Computed values

At the r²SCAN (VASP, on a learned potential's structure, coarse mesh) level, the Cu Σ3(110) twist GB shows an interfacial energy of the grain boundary of 0.893 J m⁻².
At the r2SCAN level, a (11-24) GB in Ru shows an interfacial energy of the grain boundary of 1.94 J m⁻², an excess volume Vex of 0.342 angstrom and a specific resistance AR of 0.7828 fΩ m².
At the PET-MAD (a learned potential) level, the Σ = 11 (113) boundary in molybdenum shows an interfacial energy of the grain boundary of 1.77 J m⁻² and an excess volume Vex of 0.207 angstrom.
According to PET-MAD (a learned potential), a Σ9(114) grain boundary in Rh has an interfacial energy of the grain boundary of 1.08 J m⁻² and an excess volume Vex of 0.189 angstrom.